When LaBiRuO$_5$ (space group P2/m) is calculated with r2SCAN+rVV10, the density is 7.92 g/cm³, the energy above competing phases is 51 meV/atom and the cohesive energy is 5.51 eV/atom.

When Co$_3$Ni$_4$H$_3$ (space group R$\bar{3}$m) is calculated with r2SCAN, the density is 8.54 g/cm³, the energy above competing phases is 88 meV/atom, the cohesive energy is 3.91 eV/atom and the states at Fermi level is 0.63 per eV per atom.

When NiZr$_2$O$_5$ (space group C2/c) is calculated with r2SCAN+U, the density is 6.43 g/cm³ and the energy above competing phases is 49 meV/atom.

We ran r2SCAN+rVV10 on Sb$_2$F$_5$ (space group C2) and found that its density is 4.99 g/cm³, its energy above competing phases is 11 meV/atom and its cohesive energy is 3.81 eV/atom.

When NaCaNdF6 (space group P3) is calculated with r2SCAN0, the density is 4.68 g/cm³ and the energy above competing phases is -4 meV/atom.

When In2GeTe (space group P-4m2) (no spin) is calculated with r2SCAN+rVV10, the density is 5.55 g/cm³ and the cohesive energy is 3.17 eV/atom.

When stannite Cu$_2$HgSiTe$_4$ (space group I$\bar{4}$2m) is calculated with r2SCAN+rVV10, the density is 6.51 g/cm³, the energy above competing phases is 0 meV/atom and the cohesive energy is 3.09 eV/atom. When Cu2HgSiTe4 (I-42m) is measured, the density is 6.5416 g/cm³ (tetragonal, calculated from X-ray cell).

When FeRhO$_2$(SO$_4$) (space group Fddd) is calculated with r2SCAN+U+rVV10, the density is 4.61 g/cm³ and the energy above competing phases is 152 meV/atom.

We ran r2SCAN on SnGe2 (space group Cmc21) and found that its density is 5.48 g/cm³, its energy above competing phases is 46 meV/atom, its cohesive energy is 3.63 eV/atom and its states at Fermi level is 0.01 per eV per atom.

We ran r2SCAN on half-Heusler TiIrSb (space group F$\bar{4}$3m) and found that its density is 10.40 g/cm³, its energy above competing phases is -230 meV/atom and its cohesive energy is 5.72 eV/atom.

When Nb3Mo2C (space group P21/m) is calculated with r2SCAN, the density is 8.84 g/cm³, the energy above competing phases is 44 meV/atom, the cohesive energy is 6.67 eV/atom and the states at Fermi level is 0.57 per eV per atom.

We ran r2SCAN on Al$_2$SnSi$_2$ (space group Pmma) (spin-paired calculation) and found that its density is 3.68 g/cm³, its cohesive energy is 3.89 eV/atom and its states at Fermi level is 0.227 per eV per atom.

We ran r2SCAN on Mn$_3$Pd$_2$Zn (space group C2/m) and found that its density is 8.24 g/cm³, its energy above competing phases is 50 meV/atom, its cohesive energy is 3.58 eV/atom and its states at Fermi level is 0.40 per eV per atom.

When Ba$_2$Ca$_3$O$_5$ (space group I4/mmm) is calculated with r2SCAN, the density is 4.33 g/cm³, the energy above competing phases is 218 meV/atom and the cohesive energy is 5.27 eV/atom.

We ran r2SCAN on Ti$_4$CrMnAl$_2$ (space group P$\bar{4}$m2) and found that its density is 4.61 g/cm³, its energy above competing phases is 3 meV/atom, its cohesive energy is 4.40 eV/atom and its states at Fermi level is 0.44 per eV per atom.

When Be$_2$GeO$_4$ (space group I$\bar{4}$2d) is calculated with r2SCAN, the density is 4.24 g/cm³, the energy above competing phases is 64 meV/atom and the cohesive energy is 5.69 eV/atom. When Be2GeO4 (R-3) is measured, the density is 3.868 g/cm³.

We ran r2SCAN on LiVSiO$_4$ (space group Cmcm) and found that its density is 3.67 g/cm³, its energy above competing phases is 23 meV/atom and its cohesive energy is 5.93 eV/atom.

When Na$_4$AlNH$_4$ (space group P4/mmm) is calculated with r2SCAN+rVV10, the density is 1.59 g/cm³, the energy above competing phases is 318 meV/atom and the cohesive energy is 2.50 eV/atom.

When hafnium(IV) carbonate (space group P2$_1$/c) is calculated with r2SCAN+rVV10, the density is 4.60 g/cm³, the energy above competing phases is 16 meV/atom and the cohesive energy is 6.55 eV/atom.

When KLiTl$_3$Lu$_3$Cd$_3$ZnMn$_2$S$_{13}$ (space group P3m1) is calculated with r2SCAN, the density is 5.46 g/cm³, the energy above competing phases is 31 meV/atom and the cohesive energy is 3.95 eV/atom.

When 2H-WS2 (space group P63/mmc) is calculated with r2SCAN+D4, the density is 7.53 g/cm³ and the energy above competing phases is -921 meV/atom. Measurements on it find a density of 7.5 g/cm³ (tungstenite, hexagonal, 283 K).

We ran r2SCAN on Ca$_2$OSe (space group Pmmn) and found that its density is 3.55 g/cm³, its energy above competing phases is 53 meV/atom and its cohesive energy is 5.10 eV/atom.

When copper zirconate (space group P2$_1$/m) is calculated with r2SCAN, the density is 6.02 g/cm³, the energy above competing phases is 145 meV/atom and the cohesive energy is 6.03 eV/atom.

When Sr$_3$BiO$_5$ (space group P1) is calculated with r2SCAN, the density is 5.96 g/cm³, the energy above competing phases is 57 meV/atom and the cohesive energy is 4.82 eV/atom.